SiH2Cl2* → SiHCl2* + H* step on a CoSi(100) slab with Co/Si termination and 3.2 Me-amd per nm² already adsorbed, 1.56 nm² cell, Me-amd: N,N'-dimethylacetamidinate; rev-vdW-DF2 (remark: this method missed its lab check on clean surfaces' barriers; the layer rearranges into a lower form than its reference; the layer has a lower arrangement that the search missed; only an estimate, as no saddle converged; the top lies below the separated reactants or products); reverse activation barrier from the separately adsorbed products 0.42 eV
(2×2)-O/Ir(111), 0.25 ML in fcc hollow sites, band of the symmetric Ir-O stretch of OH bonded to two Ir (one mode per cell) at the reacting site after the step Ru(EtCp)2 → C14H17Ru* + H* (Ru(EtCp)2 dissociates at a C-H bond of an ethyl's CH3), computational cell 1.0 nm² in area; rev-vdW-DF2 (remark: the product may have lower forms); mean length of the stretching bonds 2.172 Å
near-interfacial V_O (Cl added) in Al2O3/Si(001), 0.2 Å into the amorphous Al2O3 from interface 1, the upper (001) face of silicon against Al2O3; DFT (r2SCAN) (remark: one site in one model; one charge is only metastable; the same calculation in HSE06 missed its lab check); transition level above valence band of Si (+1/0) 0.95 eV
amorphous Ga-Zn-O with Ga:Zn = 5:1, Ga atom (with a share of the trapped electrons; neighbours O at 1.86, 1.89 and 1.91 Å; nearest metal Ga at 2.40 Å; 1.43 Å from the defect) at an O vacancy with one H 2.2 Å away (charge -1; as H on metal; the missing O was bonded to 2 Ga and 1 Zn; the metals nearest to the vacant site are Ga at 1.4 Å, Ga at 1.6 Å, Zn at 2.4 Å, Ga at 2.7 Å and Zn at 3.1 Å); DFT (r2SCAN) (remark: such values missed their lab check; a learned potential made the glass; metals trap two of the electrons; the sign means little, as η is near 1); quadrupole coupling C_Q of ⁷¹Ga -15.2 MHz; field-gradient asymmetry η 0.97
amorphous In-Ga-Zn oxide (In:Ga:Zn = 1:4:1), O atom (bonded to 1 Ga and 2 Zn; 2.73 Å from the defect) at an O vacancy (charge +2; the missing O was bonded to 2 Ga and 1 Zn; nearest metals Ga at 2.3 Å, Zn at 2.4 Å, Ga at 2.6 Å, Ga at 3.5 Å and Ga at 3.6 Å); HSE06 on r2SCAN geometries (remark: such values missed their lab check; a learned potential made the glass); quadrupole coupling C_Q of ¹⁷O 5.22 MHz
gaseous CoCp(PMe3), name: (cyclopentadienyl)(trimethylphosphine)cobalt; binary-encounter-Bethe (BEB) theory on G0W0 levels//ωB97X-D3(BJ) (remark: not checked against measurements); total electron-impact ionization cross section at 8 eV 0.495 Å²; total electron-impact ionization cross section at 10 eV 1.62 Å²; total electron-impact ionization cross section at 12 eV 2.91 Å²; total electron-impact ionization cross section at 15 eV 6.02 Å²; total electron-impact ionization cross section at 20 eV 12.4 Å²; total electron-impact ionization cross section at 30 eV 21.7 Å²
amorphous In-Ga-O with In:Ga = 2:1, O atom (bonded to 2 In and 1 Ga at 1.90 to 2.18 Å), quenched structure 3, no defects; DFT (r2SCAN) (remark: such values missed their lab check; a learned potential made the glass); quadrupole coupling C_Q of ¹⁷O 3.58 MHz; field-gradient asymmetry η 0.69
amorphous In-Ga-Zn oxide (In:Ga:Zn = 3:2:1), O atom (bonded to 2 In, 1 Ga and 1 Zn; to 2 In and 1 Ga without the defect; 2.51 Å from the defect) at interstitial H (charge -1; as H on metal; nearest metals In at 1.9 Å, In at 1.9 Å, Zn at 2.3 Å, In at 2.7 Å and Ga at 3.3 Å); DFT (r2SCAN) (remark: not checked against measurements; a learned potential made the glass; usually not the lowest form at this charge; without the cell's charged background, about 0.2 eV higher per unit of positive charge; with the core hole its sign may differ); initial-state O 1s binding-energy shift (relative to its element's mean in the defect-free film) 0.07 eV; initial-state O 1s binding-energy shift (relative to the same atom without the defect) -0.16 eV
Si–O bond cleavage in SiF3-OAl(OH)2(H2O) (aluminum silicate cluster model) by OH⁻ in aqueous solution, 3 added explicit waters, c(etchant) = 1 mol/L, along the associative path; ωB97M-V/SMD//B3LYP-D4 (remark: this method missed its lab check; rough, as its top isn't a saddle; the metal has fewer neighbors than in many solids, so may react far more easily than its film; the metal may hold too few waters; forms with a further bridge, which can be much lower, were left out); gas-phase electronic part of the Gibbs energy barrier at 25 °C 41.2 kJ/mol; continuum solvation part of the Gibbs energy barrier at 25 °C 17.0 kJ/mol; zero-point part of the Gibbs energy barrier at 25 °C -16.1 kJ/mol; thermal enthalpy part of the Gibbs energy barrier at 25 °C 4.1 kJ/mol; entropic (-TΔS) part of the Gibbs energy barrier at 25 °C -11.0 kJ/mol
Hf(N(CH3)2)4 + CH3 → Hf(CH3NCH2)(N(CH3)2)3 + CH4 (gas-phase abstraction); ωB97M-V//ωB97X-D3(BJ); Eckart tunneling factor at the highest transition state (100 °C) 4.5; Eckart tunneling factor at the highest transition state (200 °C) 2.4; Eckart tunneling factor at the highest transition state (300 °C) 1.8; Eckart tunneling factor at the highest transition state (400 °C) 1.5
the reaction EtCpH* → (EtCp)* + H* on Rh(100), EtCpH: 1-ethylcyclopentadiene; RPBE//rev-vdW-DF2 (remark: not checked against measurements); reaction energy (each species adsorbed separately) -0.82 eV
amorphous In-Zn-O with In:Zn = 5:1, O atom (bonded to 4 In; 2.22 Å from the defect) at interstitial H (charge -1; as H on metal; nearest metals In at 1.8 Å, In at 1.9 Å, In at 2.1 Å, Zn at 3.1 Å and In at 3.4 Å); HSE06 on r2SCAN geometries (remark: such values missed their lab check; a learned potential made the glass; the structure isn't a minimum in HSE06; usually not the lowest form at this charge); quadrupole coupling C_Q of ¹⁷O -2.53 MHz
amorphous Ga-Zn-O with Ga:Zn = 2:1, Zn atom (with a share of the trapped electrons; neighbours O at 1.94, 1.96 and 2.25 Å; nearest metal Zn at 2.42 Å; 1.64 Å from the defect) at an O vacancy (charge 0; the missing O was bonded to 2 Ga and 2 Zn; nearest metals Zn at 1.6 Å, Zn at 1.6 Å, Ga at 1.9 Å, Ga at 2.5 Å and Ga at 3.5 Å); r2SCAN ΔSCF (remark: not checked against measurements; a learned potential made the glass); core-level Zn 2p binding-energy shift (relative to its element's mean in the defect-free film) 0.29 eV
corundum (Al2O3), vanadium substitutional on aluminum, M_tot = 0 μ_B at q = +2, M_tot = 1 μ_B at q = +1; DFT (r2SCAN) (remark: such values missed their lab check); emission width at 0 K (electron capture at charge +2) 0.74 eV
interstitial O near the interface of amorphous Al2O3 on amorphous SiO2, 2.7 Å into the amorphous Al2O3 from interface 1, bonded to 1 Al + 1 Si at charge 0, bonded to 3 Al at charge -2, Fermi level at the VBM of amorphous Al2O3, against O2 molecules; hybrid DFT (HSE06) (remark: one site in one model; its depth differs with its charge; not checked against measurements); formation energy (charge -1) 3.37 eV
gas-phase silylation Sc(Me-amd)Cp2 + SiH4 → Sc(SiH3)Cp2 + HMe-amd, HMe-amd: N,N'-dimethylacetamidine, Me-amd: N,N'-dimethylacetamidinate; r2SCAN-D4//ωB97X-D3(BJ) (remark: not checked against measurements; the saddle lies below the separated products); activation enthalpy at 298 K (from separated reactants, singlet path) 101.5 kJ/mol
the aqueous cleavage of the Si-N bond of Si(NH2)3-NH2 (a cluster model of silicon nitride) by water (helped by HF), 3 further explicit waters, etchant at 1 mol/L, associative path; r2SCAN-D4/SMD//B3LYP-D4 (remark: this method missed its lab check; the change with temperature is unreliable; another of the molecules may react from a side branch more easily; ωB97M-V's Si-N barriers are far below those from measured etch rates); log10 of the Eyring rate per bond in s⁻¹ (80 °C, 1 mol/L of etchant) 6.8
MoOCl4/Ge(100)-p(2×2), clean surface with buckled dimers, coverage 0.78 per nm², reacted: split into MoOCl3 (on Ge) and Cl (on Ge), 1 Mo-Cl bond opened; HSE06-D3//r2SCAN+rVV10 (remark: the same calculation in r2SCAN+rVV10 missed its lab check; other products may be lower); reactive adsorption energy from the gas (negative if exothermic) -3.36 eV
HCOOH* → COOH* + H* on Ru(0001) at a MeCp precoverage of 1.9 nm⁻², slab area 1.59 × 10⁻¹⁴ cm² per cell; optB88-vdW//rev-vdW-DF2 (remark: the same calculation in rev-vdW-DF2 missed its lab check on clean surfaces' barriers; the clean surface's cell may differ in width); energy of the transition state less that on the clean surface, both relative to the gas -0.01 eV
amorphous Ga-Zn-O with Ga:Zn = 1:2, H atom (of a hydroxyl; nearest O at 0.990 and 1.73 Å; its O has Zn at 1.96 Å (which has 4 O), Zn at 2.02 Å (4 O), Zn at 2.27 Å (4 O)) at interstitial H (charge +1; as a hydroxyl; nearest metals Zn at 2.3 Å, Zn at 2.5 Å, Ga at 2.6 Å, Zn at 2.8 Å and Ga at 2.9 Å); HSE06 on r2SCAN geometries (remark: such values missed their lab check, which had only other elements; a learned potential made the glass; includes a lasting rearrangement of the glass); quadrupole coupling C_Q of ²H 0.221 MHz; field-gradient asymmetry η 0.01
ZnTe in F-43m, (V_Zn + V_Zn) complex, ground-state structure at each charge state q; DFT (r2SCAN) (remark: the pair may not be bound; not checked against measurements); transition level above valence band (-3/-4) 1.46 eV; pressure coefficient of the transition level's height above the valence band (-3/-4) 16 meV/GPa; pressure coefficient of the transition level's depth below the conduction band (-3/-4) 85 meV/GPa
HfO2, struck O lattice atom, baddeleyite-type monoclinic cell, a < b < c, β = 99°, recoil atom bonded to 4 Hf, 192-atom supercell at 0 K, PKA direction [-0.2 -0.29 -1], 33° off the direction to a bonded neighbour, impact parameter 0.9 Å to the O atom 2.5 Å ahead, single trajectory, PKA energy 42.8 eV; r2SCAN molecular dynamics; potential energy over the perfect crystal's (at 27.77 fs) 22.87 eV; potential energy over the perfect crystal's (at 42.01 fs) 26.40 eV; potential energy over the perfect crystal's (at 63.7 fs) 29.09 eV; potential energy over the perfect crystal's (at 93.75 fs) 28.90 eV; potential energy over the perfect crystal's (at 139.35 fs) 24.77 eV; potential energy over the perfect crystal's (at 209.13 fs) 22.01 eV
amorphous In-Zn-O with In:Zn = 2:1, O atom (bonded to 3 In and 1 Zn at 1.98 to 2.22 Å), quenched structure 8, no defects; DFT (r2SCAN) (remark: such values missed their lab check; a learned potential made the glass); quadrupole coupling C_Q of ¹⁷O -2.08 MHz; field-gradient asymmetry η 0.82
amorphous Ga-Zn-O with Ga:Zn = 1:1, Zn atom (neighbours O at 1.93, 1.99, 2.01 and 2.05 Å; nearest metal Zn at 3.16 Å; 2.34 Å from the defect) at interstitial H (charge +1; as a hydroxyl; nearest metals Zn at 2.3 Å, Ga at 2.6 Å, Ga at 2.6 Å, Zn at 2.6 Å and Zn at 2.7 Å); DFT (r2SCAN) (remark: not checked against measurements; a learned potential made the glass; without the cell's charged background, about 0.2 eV higher per unit of positive charge; with the core hole its sign may differ); initial-state Zn 1s binding-energy shift (relative to its element's mean in the defect-free film) 0.54 eV; initial-state Zn 1s binding-energy shift (relative to the same atom without the defect) 0.52 eV